tetragonal ordered MnFe₂Al₁.₅In₁.₅ (I4/mmm); HISS; theoretical band gap 0.00 eV
AlTaPt2 (Pmm2), on the lattice of MgTaPt2; PBEsol; theoretical band gap 0.00 eV
AgPbF6 (P-1), on the lattice of AgSnF6; HSE06; theoretical band gap 0.00 eV
rhombohedral silver erbium sulfide AgErS₂ (R-3m), in the KErS₂ lattice; HSEsol (remark: doubtful); theoretical band gap 2.30 eV